First-principles data

At the GGA-PBEsol level, monoclinic NaLiCO₃ (C2/m) (remark: doubtful: the cell and its end members may not have kept one structure) shows a ΔE_mix vs. C2/m Na₂CO₃ and C2/m Li₂CO₃ of 56.00 meV/atom.
At the GGA-PBEsol level, monoclinic Na₃LiC₂O₆ (Cm) (remark: doubtful: the cell and its end members may not have kept one structure) shows a ΔE_mix vs. C2/m Na₂CO₃ and C2/m Li₂CO₃ of 24.54 meV/atom.
According to r²SCAN, NaLi3C2O6 (C2/m) (remark: doubtful: it includes the strain energy of another functional's geometry) has a ΔE_mix vs. C2/m Na₂CO₃ and C2/m Li₂CO₃ of 43.21 meV/atom.